{"formula": "PrMg2Ni9", "sg": "R-3m", "case": "(10-17) surface", "xc": "r²SCAN", "surface energy per unit area [J m-2]": 1.93}
{"formula": "tetragonal TaNi3Pt4(001) slab", "sg": "I4/mmm", "xc": "r²SCAN", "surface energy per unit area [J m-2]": 2.02}
{"formula": "rhombohedral TlAu31S16(0001) slab", "sg": "R-3m", "xc": "r²SCAN", "surface energy per unit area [J m-2]": 0.46}
{"formula": "orthorhombic MnFe2Ge3(001) slab", "sg": "Cmmm", "xc": "r²SCAN", "surface energy per unit area [J m-2]": 1.30}
{"formula": "hexagonal InTi4N3(10-10) slab", "sg": "P63/mmc", "xc": "r²SCAN", "surface energy per unit area [J m-2]": 1.84}
{"formula": "monoclinic Sb2OF8(001) slab", "sg": "C2/c", "xc": "r²SCAN+rVV10", "surface energy per unit area [J m-2]": 0.12}
{"formula": "triclinic Ag2CdSnTe2Se2(101) slab", "sg": "P1", "xc": "r²SCAN", "surface energy per unit area [J m-2]": 0.28}
{"formula": "LaTaO4", "sg": "P4/nbm", "case": "(212) surface", "xc": "r²SCAN", "surface energy per unit area [J m-2]": 0.95}